First-principles data

Q: What does HSE06 on r²SCAN geometries give for an O atom (bonded to 3 Ga; 2.96 Å from the defect) at interstitial H (charge -1; as H on metal; nearest metals Ga at 1.6 Å, In at 2.3 Å, Ga at 3.0 Å, In at 3.1 Å and Ga at 3.2 Å) in amorphous In-Ga oxide (In:Ga = 1:5) (remark: such values missed their lab check; a learned potential made the glass; usually not the lowest form at this charge)?
A: The nuclear quadrupole coupling constant C_Q of ¹⁷O is 5.50 MHz.

Q: What does DFT-r2SCAN give for an O atom (bonded to 1 In and 3 Zn; 2.84 Å from the defect) at interstitial H (charge -1; as H on metal; nearest metals Zn at 1.6 Å, Zn at 1.7 Å, Zn at 3.2 Å, Zn at 3.2 Å and Zn at 3.2 Å) in a-InZnO (In:Zn = 1:2) (remark: not checked against measurements; a learned potential made the glass; usually not the lowest form at this charge; without the cell's charged background, about 0.2 eV higher per unit of positive charge; with the core hole its sign may differ)?
A: The O 1s binding energy shift in the initial-state approximation, relative to the O mean in the pristine film is -0.08 eV and the change in the atom's initial-state O 1s binding energy on introducing the defect is -0.06 eV.